DFT results

| Crystal | Symmetry | Case | Method | Result |
|---|---|---|---|---|
| Sc2PtAl4Sn2 | I4/mmm | - | PBEsol | formation energy -0.63 eV per atom |
| W2Ru3Ni | Cm | -2.4% biaxial strain in the (100) plane | HSE06 | density of states within about 0.2 eV of the Fermi level 0.704 states/eV per atom; energy relative to the unstrained cell 14.27 meV/atom; mean in-plane stress, positive in tension -6.708 GPa |
| F6 Li1 Ti1 Tl1 | P312, #149 | +3% biaxial strain in the (0001) plane, other dimensions held | HSE06 | mean distance to the nearest neighbour 2.017 Å; shortest distance from Tl to its first shell of neighbours 2.895 Å; longest distance from Tl to its first shell of neighbours 2.895 Å |
| SnGe$_3$C$_{10}$ | R3m, No. 160 | - | r2SCAN | density 5.559 g/cm³; mean distance to the nearest neighbour 1.716 Å; lattice constant a 2.820 Å; lattice constant c 59.41 Å; mean distance from the C site to its 4 nearest neighbours 1.732 Å |
| Fe$_7$Sn | I4/mmm, No. 139 | - | PET-OMat-S (machine-learned potential) | lowest optical phonon at the zone centre (negative if imaginary) 128.8 cm⁻¹ |
| C$_5$Cl$_3$MnO$_5$Sn | P2$_1$/c, No. 14 | +2% biaxial strain in the (001) plane, other dimensions held | r²SCAN+rVV10 | mean distance to the nearest neighbour 1.507 Å; shortest distance from Mn to its first shell of neighbours 1.820 Å; longest distance from Mn to its first shell of neighbours 1.856 Å |
| PtNi$_3$Ge$_2$ | P4mm, No. 99 | - | r2SCAN | density of states within about 0.2 eV of the Fermi level 0.224 states/eV per atom |
| Zn$_3$V$_2$O$_8$ | C2/m, No. 12 | - | HSE06 | mean distance from the Zn site to its 6 nearest neighbours 2.285 Å |